First-principles data

| formula | symmetry | case | theory | remark | result |
|---|---|---|---|---|---|
| MnFeSe2 | P-4m2 | +1.5% uniaxial strain along [001] | r2SCAN+D3(BJ) | - | length of lattice vector a 3.546 Å; lattice parameter c 5.942 Å; mass density 5.973 g/cm^3; mean NN distance 2.399 Å; shortest Mn–X distance (X in the first shell) 2.399 Å; longest center-to-vertex distance in the Mn coordination polyhedron 2.507 Å |
| Sn6SSe3Te2 | #156 | - | PET-OMAD-S (machine-learned potential) | - | E_f -0.39 eV per atom |
| C20H17ClN2O4 | #1 | - | rVV10 | doubtful | mh* (harmonic average over directions) 3.886 m₀ |
| Ir8Co | I4/mmm | - | PBEsol+SOC | - | electronic DOS in a window of about ±0.2 eV centered on the Fermi energy 1.032 states/eV per atom |
| Sc3AlN4 | P2/m | +1.5% biaxial strain in the (100) plane | PET-OMAD-S (machine-learned potential) | - | volume per atom 10.7 Å3/atom |
| Pb2La2ZnW2O12 | #148 | - | r2SCAN meta-GGA | - | computed lowest direct bandgap 3.173 eV |
| LaCoIn4 | #63 | - | r2SCAN meta-GGA | - | length of lattice vector a 4.494 Å; unit-cell parameter b 17.08 Å; lattice parameter c 7.163 Å; mass density 7.937 g/cm^3; mean NN distance 2.784 Å |
| MnAu8Cu2 | #12 | -1.5% biaxial strain parallel to (100) | r2SCAN meta-GGA | - | electronic DOS in a window of about ±0.4 eV centered on the Fermi energy 0.283 states/eV per atom; spin polarization near the Fermi level -4.45 %; largest atomic spin magnetic moment 4.373 Bohr magnetons; strain energy per atom 2.401 meV atom⁻¹; average in-plane stress (σxx + σyy)/2 (tensile > 0) -1.418 GPa |
| MgVO3 | #63 | -2% biaxial strain parallel to (010) | HSE06 hybrid DFT | - | strong optical absorption onset E_onset at 10 μm⁻¹ 4.314 eV; reflectance at 589 nm 8.053 %; 589 nm refractive index 1.792; k at 589 nm 0.000; 193 nm refractive index 2.141; k at 193 nm 0.002 |
| VPt4SSe9 | #156 | - | rev-vdW-DF2 | - | E_f -0.44 eV per atom |
| MgCd2SSe2 | #156 | - | GW (G₀W₀@HSE06) | - | computed bandgap energy 1.39 eV |
| ScNi2Zn | #123 | - | DFT (PBEsol) | - | E_f -0.40 eV per atom |
| TiCu2Al | #123 | - | DFT (PBEsol) | without LO-TO splitting | highest Γ-point phonon frequency 289 cm^-1 |
| C7H6ClNO2 | #2 | P = 6 GPa | HSE06+D3 | - | computed bandgap energy 4.28 eV |
| CaVF5 | #71 | - | HSE06 hybrid DFT | not the ground state | largest atomic spin magnetic moment 1.869 Bohr magnetons |
| TiFe2Ga | #123 | - | DFT (PBEsol) | - | bulk modulus 203 GPa |
| Zr6CrAs2 | #189 | P = 5 GPa | SevenNet-0 (machine-learned potential) | - | volume per atom 19.4 Å3/atom |
| Lu5IrIn4 | #123 | keeping the Sc5IrIn4 lattice | r2SCAN meta-GGA | - | mean NN distance 3.027 Å; average distance from the Lu site to the atoms in its nearest-neighbour shell 3.089 Å |
| RhCoRu2Ni2 | #8 | P = 16 GPa | DFT (PBEsol) | - | electronic DOS in a window of about ±0.4 eV centered on the Fermi energy 1.366 states/eV per atom; spin polarization near the Fermi level -5.92 %; largest atomic spin magnetic moment 1.173 Bohr magnetons |
| Ac2CrAlO6 | #123 | - | AM05 | not the ground state | mh* (harmonic average over directions) 1.719 m₀; largest atomic spin magnetic moment 2.659 Bohr magnetons |
| Ag2Cu2Zn | R-3m | - | PET-OMat-S (machine-learned potential) | - | volume per atom 14.9 Å3/atom |
| Li2TeF6 | P-31m | P-31m order with 33% unlike pairs | DD-r2SCANH | - | computed bandgap energy 4.48 eV |
| VN2S6 | R3 | - | PBEsol+DMFT | - | maximum long-time d-shell magnetic moment in the paramagnetic phase 0.155 Bohr magnetons; instantaneous d-shell moment (maximum over sites) 1.786 Bohr magnetons; quasiparticle mass enhancement factor m*/mb 1.067 |
| ZrTiSi2Se2 | #99 | - | SOGGA | - | bulk modulus 126 GPa |